Computed values

1. β-Si3N4 [P63/m], Ge on Si's site next to a vacancy of N, charge -2, spin 1/2, on the N site with 3 Si at a mean 1.74 Å, about Cs symmetry: HSE06 spin population summed over all Ge atoms 0.34 electrons, spin population summed over all N atoms 0.35 electrons, spin population summed over all Si atoms 0.31 electrons